Calculated properties

Within r2SCAN+rVV10, a free-standing (101) film of 5 cation layers cut from tetragonal (P42/nmc) HfO2 (indexed on a 3.6 × 3.6 × 5.2 Å cell, with 4 HF taken up on each face per 45 Å² cell) (remark: not checked against measurements; it may have no barrier to the lower form; sensitive to the arrangement of H; only metastable) is found to have an average metal–oxygen bond distance for O bonded to 3 cations on the side with the higher vacuum level of 2.09 Å, a mean Bader charge on O atoms coordinated to 3 cations on the higher-vacuum-level face of -1.30 e, an average metal–oxygen bond distance for O bonded to 4 cations on the side with the higher vacuum level of 2.20 Å, a mean Bader charge on O atoms coordinated to 4 cations on the higher-vacuum-level face of -1.34 e, an average cation–H₂O bond length for H₂O coordinated to 1 cation on the higher-vacuum-level face of 2.34 Å and a mean QTAIM charge of H₂O bonded to 1 cation at the surface with the higher vacuum energy level of 0.04 e.
a free-standing (011) slab of polar orthorhombic (Pca21) Hf₀.₅Zr₀.₅O₂ with 8 cation layers (polar axis c, Hf and Zr in alternate planes, with 2 × (OH⁻ added on the positive face and H⁺ added on the negative face) per 37 Å² cell) was studied in r2SCAN+rVV10 (remark: not checked against measurements), where its avg. O bond length (O CN = 3, positive polar face) equals 2.12 Å, its avg. Bader charge of O (CN = 3, +P surface) equals -1.30 e, its average cation–OH bond length for 2-fold coordinated OH on the positive polar surface equals 2.27 Å and its mean Bader charge on OH bonded to 2 cations at the positive polar face equals -0.72 e.
a free-standing (110) slab of polar orthorhombic (Pca21) ZrO₂ with 8 cation layers (polar axis c, with 4 H2O taken up on each face per 37 Å² cell) was studied in r2SCAN+rVV10 (remark: not checked against measurements), where its ⟨M–O⟩ bond length of 3-coordinated surface O atoms equals 2.10 Å, its average net atomic charge (Bader) of surface oxygen with 3 cation neighbors equals -1.31 e, its average bond length of surface OH bonded to 1 metal atom equals 2.12 Å, its average net charge from Bader analysis of surface OH coordinated to 1 metal center equals -0.69 e, its average bond length of surface OH bridging 2 metal atoms equals 2.20 Å and its average Bader charge of surface OH bonded to 2 cations equals -0.71 e.